Computed values

Formula & Theory & Remark & Dimerization energy per dimer, negative if bound [eV] \\
\hline
gaseous InF2Br & RPBE//r2SCAN+rVV10 & only r2SCAN+rVV10 has a lab check's verdict & -1.42 \\
gaseous GaF(CH3)2 & RPBE//r2SCAN+rVV10 & only r2SCAN+rVV10 has a lab check's verdict & -1.07 \\
gaseous AlF(C2H5)2 & ωB97M-V//r2SCAN+rVV10 & only r2SCAN+rVV10 has a lab check's verdict & -1.96 \\